Relaxed structures from a DFT study of COOH adsorbed on Rh(111) precovered with 1.9 (Cp) per nm²

They can include metastable forms and reference structures, such as a clean host or a free molecule. Learned potentials proposed many of the starting structures, and made any amorphous part.

A slab (C16H16O2Rh100), relaxed in rev-vdW-DF2 with the first 50 atoms held:
134
Lattice="13.4753 0 0 -6.7377 11.67 0 0 0 22.5" pbc="T T F"
Rh 0 1.556 6
Rh 2.695 1.556 6
Rh 5.39 1.556 6
Rh 8.085 1.556 6
Rh 10.78 1.556 6
Rh -1.347 3.89 6
Rh 1.348 3.89 6
Rh 4.043 3.89 6
Rh 6.738 3.89 6
Rh 9.433 3.89 6
Rh -2.695 6.224 6
Rh 0 6.224 6
Rh 2.695 6.224 6
Rh 5.39 6.224 6
Rh 8.085 6.224 6
Rh -4.043 8.558 6
Rh -1.347 8.558 6
Rh 1.348 8.558 6
Rh 4.043 8.558 6
Rh 6.738 8.558 6
Rh -5.39 10.892 6
Rh -2.695 10.892 6
Rh 0 10.892 6
Rh 2.695 10.892 6
Rh 5.39 10.892 6
Rh 1.348 0.778 8.2
Rh 4.043 0.778 8.2
Rh 6.738 0.778 8.2
Rh 9.433 0.778 8.2
Rh 12.128 0.778 8.2
Rh 0 3.112 8.2
Rh 2.695 3.112 8.2
Rh 5.39 3.112 8.2
Rh 8.085 3.112 8.2
Rh 10.78 3.112 8.2
Rh -1.347 5.446 8.2
Rh 1.348 5.446 8.2
Rh 4.043 5.446 8.2
Rh 6.738 5.446 8.2
Rh 9.433 5.446 8.2
Rh -2.695 7.78 8.2
Rh 0 7.78 8.2
Rh 2.695 7.78 8.2
Rh 5.39 7.78 8.2
Rh 8.085 7.78 8.2
Rh -4.043 10.114 8.2
Rh -1.347 10.114 8.2
Rh 1.348 10.114 8.2
Rh 4.043 10.114 8.2
Rh 6.738 10.114 8.2
Rh 2.694 0 10.371
Rh 8.1 0.001 10.382
Rh 10.769 0.002 10.38
Rh -1.344 2.342 10.384
Rh 1.357 2.324 10.365
Rh 4.032 2.326 10.37
Rh 6.734 2.335 10.368
Rh 9.431 2.346 10.364
Rh -2.696 4.667 10.375
Rh -0.012 4.661 10.374
Rh 2.694 4.675 10.352
Rh 5.393 4.662 10.355
Rh 8.089 4.663 10.372
Rh -4.032 7 10.373
Rh -1.359 6.999 10.372
Rh 1.343 7.01 10.366
Rh 4.06 7.009 10.404
Rh 6.737 6.996 10.37
Rh -5.394 9.347 10.377
Rh -2.692 9.347 10.363
Rh 0.007 9.336 10.363
Rh 2.698 9.338 10.374
Rh 5.379 9.333 10.367
Rh -1.346 11.667 10.37
Rh 6.741 11.66 10.375
Rh 10.774 1.548 12.511
Rh -0.013 1.567 12.503
Rh 5.409 1.569 12.51
Rh 8.079 1.575 12.533
Rh 1.358 3.898 12.507
Rh 4.008 3.891 12.507
Rh 0.019 6.238 12.506
Rh 2.684 6.197 12.508
Rh 8.085 6.255 12.496
Rh -4.04 8.551 12.506
Rh -1.344 8.576 12.515
Rh 6.738 8.558 12.513
Rh -0.018 10.906 12.513
Rh 5.401 10.898 12.503
Rh 6.72 3.901 12.645
Rh 9.427 3.881 12.609
Rh 5.398 6.226 12.59
Rh 1.331 8.547 12.605
Rh -2.681 10.889 12.605
Rh 2.702 1.572 12.699
Rh -1.335 3.885 12.698
Rh -2.699 6.249 12.697
Rh 4.047 8.555 12.684
Rh -5.399 10.88 12.704
Rh 2.681 10.914 12.713
C 6.221 4.463 14.452
C 9.934 4.173 14.648
C 1.853 8.802 14.64
C -3.177 11.179 14.642
C 3.38 0.976 14.703
C 1.974 1.275 14.733
C 11.301 3.612 14.705
C -1.223 4.69 14.726
O 5.698 5.581 14.684
C 10.095 5.641 14.7
C -1.979 5.961 14.725
C 3.223 8.244 14.691
C 4.167 9.327 14.726
C 2.008 10.27 14.708
C -4.536 10.599 14.701
C 3.409 10.595 14.739
C -5.501 11.665 14.733
H 4.152 1.648 15.081
H 1.55 2.196 15.137
H 11.504 2.61 15.087
H 6.796 2.828 15.144
H -0.21 4.618 15.124
H 9.307 6.298 15.074
H -1.563 6.886 15.128
H 3.442 7.237 15.053
H 5.181 9.242 15.121
H -4.725 9.591 15.076
H 1.219 10.922 15.085
H -6.51 11.575 15.14
H 9.129 3.699 15.219
H 1.044 8.312 15.194
H -2.358 10.706 15.196
H 3.819 11.517 15.154
O 6.428 3.659 15.522

A slab (C16H16O2Rh100), relaxed in rev-vdW-DF2 with the first 50 atoms held:
134
Lattice="13.4753 0 0 -6.7377 11.67 0 0 0 22.5" pbc="T T F"
Rh 0 1.556 6
Rh 2.695 1.556 6
Rh 5.39 1.556 6
Rh 8.085 1.556 6
Rh 10.78 1.556 6
Rh -1.347 3.89 6
Rh 1.348 3.89 6
Rh 4.043 3.89 6
Rh 6.738 3.89 6
Rh 9.433 3.89 6
Rh -2.695 6.224 6
Rh 0 6.224 6
Rh 2.695 6.224 6
Rh 5.39 6.224 6
Rh 8.085 6.224 6
Rh -4.043 8.558 6
Rh -1.347 8.558 6
Rh 1.348 8.558 6
Rh 4.043 8.558 6
Rh 6.738 8.558 6
Rh -5.39 10.892 6
Rh -2.695 10.892 6
Rh 0 10.892 6
Rh 2.695 10.892 6
Rh 5.39 10.892 6
Rh 1.348 0.778 8.2
Rh 4.043 0.778 8.2
Rh 6.738 0.778 8.2
Rh 9.433 0.778 8.2
Rh 12.128 0.778 8.2
Rh 0 3.112 8.2
Rh 2.695 3.112 8.2
Rh 5.39 3.112 8.2
Rh 8.085 3.112 8.2
Rh 10.78 3.112 8.2
Rh -1.347 5.446 8.2
Rh 1.348 5.446 8.2
Rh 4.043 5.446 8.2
Rh 6.738 5.446 8.2
Rh 9.433 5.446 8.2
Rh -2.695 7.78 8.2
Rh 0 7.78 8.2
Rh 2.695 7.78 8.2
Rh 5.39 7.78 8.2
Rh 8.085 7.78 8.2
Rh -4.043 10.114 8.2
Rh -1.347 10.114 8.2
Rh 1.348 10.114 8.2
Rh 4.043 10.114 8.2
Rh 6.738 10.114 8.2
Rh 2.695 4.669 10.342
Rh 8.075 0.004 10.367
Rh -1.343 2.343 10.362
Rh 1.364 2.328 10.368
Rh 4.036 2.325 10.374
Rh 6.736 2.332 10.364
Rh 9.43 2.34 10.356
Rh -0.007 4.681 10.368
Rh 5.392 4.676 10.368
Rh 8.092 4.678 10.374
Rh 10.761 4.683 10.407
Rh -4.038 7.004 10.392
Rh -1.352 7.003 10.378
Rh 1.334 6.999 10.374
Rh 4.058 6.995 10.37
Rh 6.742 7.003 10.375
Rh -5.388 9.333 10.397
Rh -2.695 9.337 10.394
Rh -0.013 9.335 10.368
Rh 2.694 9.331 10.362
Rh 5.415 9.323 10.372
Rh -6.722 11.66 10.36
Rh -4.04 11.665 10.377
Rh -1.364 11.658 10.376
Rh 4.049 11.665 10.351
Rh 10.806 1.535 12.509
Rh -0.023 1.574 12.505
Rh 5.411 1.567 12.511
Rh -1.343 3.862 12.504
Rh 1.359 3.9 12.507
Rh 4.021 3.903 12.511
Rh 6.704 3.871 12.493
Rh 2.692 6.212 12.509
Rh -4.042 8.564 12.496
Rh 1.378 8.581 12.511
Rh 4.017 8.58 12.506
Rh 0.022 10.905 12.53
Rh 2.7 10.893 12.524
Rh 5.382 10.904 12.514
Rh 9.427 3.883 12.579
Rh 8.07 6.216 12.584
Rh -1.318 8.573 12.609
Rh -5.409 10.912 12.604
Rh 2.688 1.592 12.69
Rh 8.105 1.566 12.657
Rh -2.692 6.223 12.702
Rh 0.031 6.22 12.687
Rh 5.358 6.207 12.687
Rh 6.722 8.565 12.712
Rh -2.684 10.904 12.71
C 8.507 2.188 14.469
C 7.563 6.439 14.631
C -1.264 7.973 14.645
C -4.927 11.243 14.641
C 4.135 0.064 14.734
C 1.991 1.038 14.694
C 3.395 1.342 14.728
O 9.047 3.304 14.678
C -2.04 5.723 14.726
C -0.564 5.705 14.721
C 6.204 5.864 14.685
C 5.24 6.929 14.728
C -2.456 7.099 14.702
C -0.099 7.064 14.696
C 7.38 7.906 14.703
C 5.976 8.209 14.738
C -3.565 10.668 14.704
H 6.017 4.85 15.044
H 1.208 1.708 15.055
H 3.822 2.266 15.12
H -2.636 4.899 15.122
H 0.011 4.861 15.106
H 4.227 6.835 15.123
H -3.41 7.441 15.101
H 0.876 7.388 15.065
H 8.146 8.569 15.102
H -3.37 9.675 15.108
H 7.87 0.599 15.207
H 8.37 5.942 15.18
H -1.235 8.908 15.216
H 5.547 9.124 15.15
H -5.748 10.788 15.207
H -1.598 11.648 15.151
O 8.222 1.446 15.558

A slab (C16H16O2Rh100), relaxed in rev-vdW-DF2 with the first 50 atoms held:
134
Lattice="13.4753 0 0 -6.7377 11.67 0 0 0 22.5" pbc="T T F"
Rh 0 1.556 6
Rh 2.695 1.556 6
Rh 5.39 1.556 6
Rh 8.085 1.556 6
Rh 10.78 1.556 6
Rh -1.347 3.89 6
Rh 1.348 3.89 6
Rh 4.043 3.89 6
Rh 6.738 3.89 6
Rh 9.433 3.89 6
Rh -2.695 6.224 6
Rh 0 6.224 6
Rh 2.695 6.224 6
Rh 5.39 6.224 6
Rh 8.085 6.224 6
Rh -4.043 8.558 6
Rh -1.347 8.558 6
Rh 1.348 8.558 6
Rh 4.043 8.558 6
Rh 6.738 8.558 6
Rh -5.39 10.892 6
Rh -2.695 10.892 6
Rh 0 10.892 6
Rh 2.695 10.892 6
Rh 5.39 10.892 6
Rh 1.348 0.778 8.2
Rh 4.043 0.778 8.2
Rh 6.738 0.778 8.2
Rh 9.433 0.778 8.2
Rh 12.128 0.778 8.2
Rh 0 3.112 8.2
Rh 2.695 3.112 8.2
Rh 5.39 3.112 8.2
Rh 8.085 3.112 8.2
Rh 10.78 3.112 8.2
Rh -1.347 5.446 8.2
Rh 1.348 5.446 8.2
Rh 4.043 5.446 8.2
Rh 6.738 5.446 8.2
Rh 9.433 5.446 8.2
Rh -2.695 7.78 8.2
Rh 0 7.78 8.2
Rh 2.695 7.78 8.2
Rh 5.39 7.78 8.2
Rh 8.085 7.78 8.2
Rh -4.043 10.114 8.2
Rh -1.347 10.114 8.2
Rh 1.348 10.114 8.2
Rh 4.043 10.114 8.2
Rh 6.738 10.114 8.2
Rh 0.006 0.005 10.36
Rh 2.707 0.004 10.395
Rh 1.352 2.332 10.372
Rh 4.038 2.327 10.376
Rh 6.741 2.333 10.364
Rh 9.426 2.329 10.366
Rh 12.131 2.324 10.365
Rh 0.013 4.659 10.374
Rh 2.684 4.66 10.368
Rh 5.381 4.677 10.38
Rh 8.083 4.677 10.363
Rh 10.784 4.658 10.35
Rh -1.353 7 10.353
Rh 1.349 7.01 10.358
Rh 4.055 6.996 10.373
Rh 6.741 7.005 10.373
Rh 9.425 7.003 10.366
Rh -2.701 9.325 10.359
Rh 2.698 9.346 10.382
Rh 5.406 9.331 10.373
Rh 8.079 9.339 10.382
Rh -0.008 9.351 10.379
Rh -1.349 11.657 10.39
Rh 1.346 11.667 10.37
Rh 4.035 11.66 10.373
Rh 5.386 1.576 12.503
Rh 10.801 1.57 12.51
Rh -1.373 3.903 12.509
Rh 4.05 3.905 12.505
Rh 6.739 3.87 12.508
Rh 9.435 3.895 12.521
Rh -2.692 6.182 12.506
Rh -0.005 6.242 12.526
Rh 2.676 6.232 12.513
Rh 1.337 8.525 12.509
Rh 4.03 8.564 12.503
Rh -5.406 10.889 12.504
Rh 5.396 10.9 12.511
Rh -0.018 1.55 12.608
Rh 8.091 1.583 12.606
Rh 8.1 6.215 12.607
Rh -1.357 8.541 12.605
Rh -4.015 8.555 12.595
Rh -2.693 10.919 12.56
Rh 2.694 1.565 12.687
Rh 1.33 3.914 12.705
Rh 5.378 6.212 12.697
Rh 6.746 8.571 12.693
Rh 0.011 10.896 12.682
Rh 2.713 10.894 12.693
C -2.605 8.954 14.218
C 8.092 1.01 14.641
C 0.495 1.821 14.643
C 7.594 6.511 14.646
O -2.72 10.186 14.566
C 6.92 0.112 14.697
C 9.279 0.131 14.697
C 1.861 1.256 14.694
C 2.81 2.334 14.726
C 0.657 3.289 14.708
C 2.059 3.606 14.736
C 6.236 5.927 14.698
C 5.267 6.989 14.726
C 7.408 7.977 14.71
C 6.002 8.27 14.728
C 0.634 10.42 14.726
C 2.111 10.431 14.729
H -2.465 7.189 14.879
H 2.076 0.247 15.053
H 5.941 0.428 15.062
H 10.246 0.482 15.063
H 3.823 2.251 15.123
H -0.128 3.949 15.081
H 2.475 4.528 15.144
H 6.051 4.918 15.071
H 4.256 6.896 15.127
H 8.176 8.642 15.107
H 5.571 9.19 15.127
H 0.052 9.588 15.125
H 2.696 9.604 15.137
H -0.318 1.337 15.197
H 8.088 1.959 15.189
H 8.411 6.041 15.205
O -2.61 8.083 15.274

A slab (C16H16O2Rh100), relaxed in rev-vdW-DF2 with the first 50 atoms held:
134
Lattice="13.4753 0 0 -6.7377 11.67 0 0 0 22.5" pbc="T T F"
Rh 0 1.556 6
Rh 2.695 1.556 6
Rh 5.39 1.556 6
Rh 8.085 1.556 6
Rh 10.78 1.556 6
Rh -1.347 3.89 6
Rh 1.348 3.89 6
Rh 4.043 3.89 6
Rh 6.738 3.89 6
Rh 9.433 3.89 6
Rh -2.695 6.224 6
Rh 0 6.224 6
Rh 2.695 6.224 6
Rh 5.39 6.224 6
Rh 8.085 6.224 6
Rh -4.043 8.558 6
Rh -1.347 8.558 6
Rh 1.348 8.558 6
Rh 4.043 8.558 6
Rh 6.738 8.558 6
Rh -5.39 10.892 6
Rh -2.695 10.892 6
Rh 0 10.892 6
Rh 2.695 10.892 6
Rh 5.39 10.892 6
Rh 1.348 0.778 8.2
Rh 4.043 0.778 8.2
Rh 6.738 0.778 8.2
Rh 9.433 0.778 8.2
Rh 12.128 0.778 8.2
Rh 0 3.112 8.2
Rh 2.695 3.112 8.2
Rh 5.39 3.112 8.2
Rh 8.085 3.112 8.2
Rh 10.78 3.112 8.2
Rh -1.347 5.446 8.2
Rh 1.348 5.446 8.2
Rh 4.043 5.446 8.2
Rh 6.738 5.446 8.2
Rh 9.433 5.446 8.2
Rh -2.695 7.78 8.2
Rh 0 7.78 8.2
Rh 2.695 7.78 8.2
Rh 5.39 7.78 8.2
Rh 8.085 7.78 8.2
Rh -4.043 10.114 8.2
Rh -1.347 10.114 8.2
Rh 1.348 10.114 8.2
Rh 4.043 10.114 8.2
Rh 6.738 10.114 8.2
Rh 4.041 2.334 10.343
Rh 0 0 10.37
Rh 10.774 0 10.363
Rh -1.342 2.341 10.374
Rh 1.34 2.339 10.374
Rh 6.737 2.339 10.368
Rh 9.433 2.336 10.35
Rh -2.68 4.669 10.384
Rh 0.002 4.668 10.38
Rh 2.68 4.674 10.384
Rh 5.388 4.667 10.354
Rh 8.086 4.67 10.36
Rh -4.045 7.012 10.371
Rh -1.343 7.014 10.365
Rh 1.345 7.021 10.375
Rh 4.051 7.005 10.406
Rh 6.728 6.999 10.36
Rh -5.381 9.331 10.368
Rh -2.694 9.338 10.373
Rh 0.004 9.331 10.393
Rh 2.697 9.335 10.375
Rh 5.381 9.331 10.374
Rh -4.028 11.665 10.369
Rh -1.351 11.663 10.385
Rh 1.344 11.662 10.367
Rh 2.721 1.559 12.506
Rh 5.388 1.574 12.526
Rh 8.082 1.581 12.53
Rh 10.751 1.558 12.517
Rh 4.026 3.876 12.505
Rh 9.421 3.886 12.523
Rh -2.711 6.206 12.503
Rh 2.695 6.21 12.504
Rh 8.094 6.23 12.502
Rh -0.009 6.25 12.515
Rh 6.739 8.553 12.509
Rh -5.412 10.907 12.499
Rh 0 10.933 12.504
Rh 5.412 10.909 12.505
Rh -0.007 1.545 12.589
Rh 5.4 6.221 12.581
Rh -1.356 8.552 12.598
Rh 2.703 10.928 12.602
Rh -1.373 3.901 12.711
Rh 1.365 3.897 12.703
Rh 6.729 3.905 12.657
Rh -4.062 8.546 12.692
Rh 1.346 8.569 12.703
Rh 4.064 8.568 12.693
Rh -2.698 10.913 12.707
C 6.36 4.536 14.473
C -0.014 2.105 14.633
C -1.868 8.835 14.639
C 2.771 10.372 14.638
C -1.185 3.003 14.704
C 1.174 2.98 14.695
C -0.731 4.366 14.738
C 0.748 4.351 14.734
O 5.745 5.612 14.678
C 1.98 8.135 14.736
C 3.457 8.097 14.733
C -3.224 8.246 14.695
C -4.198 9.302 14.724
C 1.574 9.513 14.696
C 3.929 9.454 14.696
C -2.064 10.303 14.704
C -3.472 10.589 14.728
H 2.144 2.635 15.06
H 11.32 2.673 15.077
H -3.41 7.236 15.063
H 4.029 7.253 15.122
H -5.209 9.198 15.12
H 4.908 9.77 15.061
H 0.624 9.882 15.08
H -1.308 10.986 15.095
H -3.908 11.502 15.135
H -0.023 1.15 15.172
H 7.199 3.044 15.217
H -1.306 5.194 15.156
H 1.346 5.156 15.161
H 1.377 7.335 15.167
H -1.06 8.364 15.212
H 2.793 11.32 15.187
O 6.738 3.84 15.564
